First-principles data

| formula | space group | case | theory | result |
|---|---|---|---|---|
| CsCl-type CoTi | - | - | r²SCAN | DOS near EF (about ±0.4 eV) 0.646 states/eV per atom; spin polarization near the Fermi level 63.65 %; largest on-site spin moment 1.382 Bohr magnetons |
| LaIrSb | P31m | neutral Ir vacancy (next to 6 La and 3 Sb), 27-atom cell | BLYP | DOS near EF (about ±0.4 eV) 0.510 states/eV per atom |
| hexagonal GaSn₃Zr₅ | P6₃/mcm | - | SOGGA | DOS near EF (about ±0.4 eV) 0.643 states/eV per atom |
| monoclinic V₃S₄ (trivanadium tetrasulfide) | C2/m | - | LDA (VWN) | DOS near EF (about ±0.4 eV) 0.641 states/eV per atom; spin polarization near the Fermi level 13.91 %; largest on-site spin moment 1.428 Bohr magnetons |
| monoclinic AgMo₇ | C2/m | zinc incorporated on the silver sublattice, 1 in 4 | HSE | DOS near EF (about ±0.4 eV) 0.491 states/eV per atom |
| orthorhombic Ca₂Ir₃P₄Rh | C222 | arsenic incorporated on the phosphorus sublattice (site 1 of 3), 1 in 12 | GGA-PBEsol | DOS near EF (about ±0.4 eV) 0.443 states/eV per atom |
| hexagonal MoS₂Se₂Ta | P6̄m2 | - | SCAN | DOS near EF (about ±0.4 eV) 0.434 states/eV per atom |
| hexagonal CoNb₃S₆ | P6₃22 | antimony incorporated on the niobium sublattice (site 1 of 2), 1 in 12 | GFN1-xTB (tight binding) | DOS near EF (about ±0.4 eV) 1.037 states/eV per atom |